crystal	symmetry	method	result
rhombohedral copper nickel fluoride CuNiF2	R-3m	r2SCAN+U+rVV10	volume dependence of the magnetic moment, ∂ln m/∂ln V 0.03; bulk modulus 25.9 GPa
monoclinic Na3Mg2P5O16	P2/c	HSE	theoretical E_gap 6.76 eV
trigonal SnGeSiO6	P312	r2SCAN shifted to the HSE06 gap	refractive index in the long-wavelength limit 1.88; high-frequency dielectric constant 3.55; refractive index n (λ = 589 nm) 1.91; optical anisotropy Δn in the long-wavelength limit 0.030; optical birefringence at 589 nm 0.028; νd 51
orthorhombic zinc palladium rhodium oxide ZnPdRh2O6	Cmmm	r²SCAN	formation enthalpy -0.95 eV/atom
cubic potassium hexabromoiridate	-	r2SCAN+rVV10	mean Bader effective charge QB of K 0.87 e; mean Bader effective charge QB of Ir 0.82 e; mean Bader effective charge QB of Br -0.43 e
tetragonal Ti2FeNiPt2Ga2	P-4m2	r²SCAN	magnetic moment per atom 0.00 μB/atom
Co3Se4	C2/m	HSE	mh* in the heaviest direction 0.73 m_0; mdh* 0.43 m_0; Nv at 300 K 7.2e+18 cm⁻³
triclinic Li2Pb9(P4O13)2(P2O7)2	P-1	r²SCAN	effective mass of holes at 8° to the bc-plane normal 10 m_0; hole effective mass at 22° from [011] 22 m_0; hole effective mass at 17° from [01−1] 24 m_0